With HSE, we obtain for a regular O atom (as a self-trapping site) near the interface of amorphous HfO2 on amorphous In3GaZn2O8 (a-HfO2 side, 6.2 Å from interface 2, site with 2 Hf nearest neighbors) (remark: one site in one model; this method missed its lab check; includes rebonding) a total mass-weighted displacement, +2/0 of 9.7 amu^½ Å.
Calculations on an Ir_i center in monoclinic hafnium oxide (μ_tot(q = 0) = 1 μB, μ_tot(q = -1) = 0 μB, q = 0 in a metastable atomic configuration) with HISS (remark: one charge is never the lowest (negative U)) yield an offset ΔQ of the potential energy curve minima for charge states 0 and -1 of 2.90 amu^½ Å and a largest atom displacement on changing charge state, 0/-1 of 0.16 angstrom.
With HSE, we obtain for a Cu_Ga center in alpha-gallium nitride (M_tot = 2 μ_B at q = 0, M_tot = 1 μ_B at q = -1) an offset ΔQ of the potential energy curve minima for charge states 0 and -1 of 1.22 amu^½ Å and a largest atom displacement on changing charge state, 0/-1 of 0.09 angstrom.
Calculations on the (Zn_Si–Li_i) defect complex in silicon-I (M_tot = 1 μ_B at q = 0, M_tot = 0 μ_B at q = -1) with HSE yield an offset ΔQ of the potential energy curve minima for charge states 0 and -1 of 1.31 amu^½ Å and a largest atom displacement on changing charge state, 0/-1 of 0.09 angstrom.
With HISS, we obtain for an Y_Si center in α-quartz silica (M_tot = 1 μ_B at q = 0, M_tot = 0 μ_B at q = -1) (remark: it has rearranged away from the named sites) an offset ΔQ of the potential energy curve minima for charge states 0 and -1 of 11.62 amu^½ Å and a largest atom displacement on changing charge state, 0/-1 of 1.01 angstrom.
Calculations on P on Si's site next to interstitial H in β-Si3N4 [P63/m] (net spin 0 μB at charge 0 and 1 μB at charge -1) with HISS (remark: it has rearranged away from the named sites; one charge is never the lowest (negative U)) yield an offset ΔQ of the potential energy curve minima for charge states 0 and -1 of 3.19 amu^½ Å and a largest atom displacement on changing charge state, 0/-1 of 0.46 angstrom.
Calculations on the (As_Si–V_C) defect complex in 4H-silicon carbide [P6_3mc] (hk configuration, Si(h) and C(k) sites, total magnetic moment 1 μ_B for q = 0 and 0 μ_B for q = -1) with r²SCAN yield an offset ΔQ of the potential energy curve minima for charge states 0 and -1 of 2.28 amu^½ Å and a largest atom displacement on changing charge state, 0/-1 of 0.31 angstrom.